Calculated properties

ordered Mo0.25W0.75 (Immm, #71), under biaxial strain of +2% in the (010) plane; HSE; lowest optical phonon at the zone centre (negative if imaginary) 115.2 cm⁻¹
K2AgIrCl6 (P-3m1); Hartree-Fock; lowest optical phonon at the zone centre (negative if imaginary) -48.00 cm⁻¹